DFT results

crystal, symmetry, case, theory, remark, result
Cu2Ga2Se3Te, C2, shear strain of +3.6% between the [100] and [010] directions, SevenNet-l3i5 (machine-learned potential), -, ΔE vs. the undeformed cell 2.970 meV atom⁻¹; shear component of the stress tensor 1.106 GPa
Sr4Ti3O10, I4/mmm, +0.5% biaxial strain in the (001) plane, DFT-PBEsol, -, ΔE vs. the undeformed cell 0.632 meV atom⁻¹; mean biaxial stress (tension positive) 1.612 GPa
PtTe5, P2/m, shear strain of +1.12% between the [010] and [100] directions, PET-OMat-S (machine-learned potential), -, ΔE vs. the undeformed cell 0.307 meV atom⁻¹; shear component of the stress tensor 0.314 GPa
CaCu5-type Pt5Sr, -, +2.4% (10-10) biaxial strain, CHGNet 0.3.0 (machine-learned potential), -, ΔE vs. the undeformed cell 11.72 meV atom⁻¹; mean biaxial stress (tension positive) 3.911 GPa
ZrTiO4, C2, +3% biaxial strain in the (001) plane, rigid-ion Morse (force field), doubtful, ΔE vs. the undeformed cell 27.50 meV atom⁻¹; mean biaxial stress (tension positive) 10.95 GPa
GeO8Zr3, I-42m, shear strain of +2.25% between the [001] and [110] directions, MS0, -, ΔE vs. the undeformed cell 0.540 meV atom⁻¹; shear component of the stress tensor 0.682 GPa
barium zincate, Cmcm, +1% (010) biaxial strain, rigid-ion Morse (force field), -, ΔE vs. the undeformed cell 1.166 meV atom⁻¹; mean biaxial stress (tension positive) 1.192 GPa
Cl2Cs2F4Pt, I4/mmm, [001] axis strained uniaxially by +1%, r2SCAN+SOC, -, ΔE vs. the undeformed cell 0.126 meV atom⁻¹; axial stress under uniaxial loading (tensile positive) 0.173 GPa
Tl2CdZnF6, P4/mmm, +1.2% biaxial strain in the (001) plane, DFT-PBEsol, -, ΔE vs. the undeformed cell 1.758 meV atom⁻¹; mean biaxial stress (tension positive) 1.474 GPa
AgGaTe2, I-42d, -0.75% uniaxial strain along [110], DFT-r2SCAN, -, ΔE vs. the undeformed cell 0.273 meV atom⁻¹; axial stress under uniaxial loading (tensile positive) -0.377 GPa
NbNi3, Pmmn, -0.8% biaxial strain in the (010) plane, PET-OMat-S (machine-learned potential), -, ΔE vs. the undeformed cell 2.016 meV atom⁻¹; mean biaxial stress (tension positive) -3.218 GPa
TiRhAs, F-43m, "+2% uniaxial strain along [111], other dimensions held", LAK, -, ΔE vs. the undeformed cell 4.848 meV atom⁻¹; axial stress under uniaxial loading (tensile positive) 4.745 GPa
CuO8PtRu2, Immm, -1.5% (100) biaxial strain, PET-OMat-S (machine-learned potential), -, ΔE vs. the undeformed cell 4.897 meV atom⁻¹; mean biaxial stress (tension positive) -5.001 GPa
AlGa2N4Sc, P-4m2, -2% (110) biaxial strain, optB88-vdW, -, ΔE vs. the undeformed cell 6.658 meV atom⁻¹; mean biaxial stress (tension positive) -4.450 GPa
AsF4K, C2, +0.75% (001) biaxial strain, DFT-PBEsol, -, ΔE vs. the undeformed cell 0.166 meV atom⁻¹; mean biaxial stress (tension positive) 0.201 GPa
CdHgSTe, Cm, shear strain of +1.2% between the [010] and [001] directions, optB88-vdW, -, ΔE vs. the undeformed cell 0.165 meV atom⁻¹; shear component of the stress tensor 0.144 GPa
MgS2TeZn2, Imm2, [100] axis strained uniaxially by -2.4%, DFT-PBEsol, -, ΔE vs. the undeformed cell 3.230 meV atom⁻¹; axial stress under uniaxial loading (tensile positive) -1.832 GPa
Li10N3Br, P-6m2, -1% biaxial strain in the (0001) plane, PBEsol+D3(BJ), -, ΔE vs. the undeformed cell 1.245 meV atom⁻¹; mean biaxial stress (tension positive) -1.398 GPa
InGaAl2N4, P-42m, +1.6% biaxial strain in the (110) plane, DFT-PBEsol, -, ΔE vs. the undeformed cell 6.727 meV atom⁻¹; mean biaxial stress (tension positive) 5.759 GPa
AgAl3As2Te2, P-4m2, -0.8% biaxial strain in the (100) plane, PBEsol+D3(BJ), -, ΔE vs. the undeformed cell 1.187 meV atom⁻¹; mean biaxial stress (tension positive) -0.925 GPa
Sc2S2Se, Immm, +2% uniaxial strain along [001], DFT-r2SCAN, -, ΔE vs. the undeformed cell 1.828 meV atom⁻¹; axial stress under uniaxial loading (tensile positive) 1.394 GPa
Al4SrY, F-43m, "(110) in-plane biaxial strain of +1%, no out-of-plane cell relaxation", PET-OMAD-S (machine-learned potential), -, ΔE vs. the undeformed cell 1.895 meV atom⁻¹; mean biaxial stress (tension positive) 1.433 GPa
stannite CZTSe, -, [110] axis strained uniaxially by -1.6%, PBEsol+U, -, ΔE vs. the undeformed cell 1.348 meV atom⁻¹; axial stress under uniaxial loading (tensile positive) -1.192 GPa
Cu2GaO4Sc, P-3m1, +2.25% (0001) biaxial strain, DFT-r2SCAN, -, ΔE vs. the undeformed cell 9.019 meV atom⁻¹; mean biaxial stress (tension positive) 5.405 GPa
chalcopyrite CdGeAs2, I-42d, -1.5% uniaxial strain along [110], AM05, -, ΔE vs. the undeformed cell 1.485 meV atom⁻¹; axial stress under uniaxial loading (tensile positive) -1.200 GPa
ordered MgSe0.5Te0.5, P4/mmm, shear strain of +1.12% between the [100] and [001] directions, DFT-r2SCAN, -, ΔE vs. the undeformed cell 0.359 meV atom⁻¹; shear component of the stress tensor 0.438 GPa
Al2GaP3, I-4m2, "(001) in-plane biaxial strain of +2%, no out-of-plane cell relaxation", MS-B86bl, -, ΔE vs. the undeformed cell 10.09 meV atom⁻¹; mean biaxial stress (tension positive) 3.583 GPa
Hf3Pt2SSe9, P3m1, [1-100] axis strained uniaxially by -1%, r2SCAN+rVV10, -, ΔE vs. the undeformed cell 0.946 meV atom⁻¹; axial stress under uniaxial loading (tensile positive) -1.266 GPa
chalcopyrite CdSnAs2, I-42d, "-1.5% biaxial strain in the (100) plane, other dimensions held", DFT-r2SCAN, -, ΔE vs. the undeformed cell 4.979 meV atom⁻¹; mean biaxial stress (tension positive) -1.930 GPa
BeSe3Te2Zn4, Imm2, "-1.5% strain along [010], no Poisson relaxation", DFT-r2SCAN, -, ΔE vs. the undeformed cell 1.866 meV atom⁻¹; axial stress under uniaxial loading (tensile positive) -1.699 GPa
MoNbS6V, Cm, +1% (001) biaxial strain, HSE06+D3(BJ), -, ΔE vs. the undeformed cell 3.057 meV atom⁻¹; mean biaxial stress (tension positive) 2.897 GPa
AlBNP, P3m1, +0.75% (0001) biaxial strain, vdW-DF3-opt2, -, ΔE vs. the undeformed cell 1.683 meV atom⁻¹; mean biaxial stress (tension positive) 3.141 GPa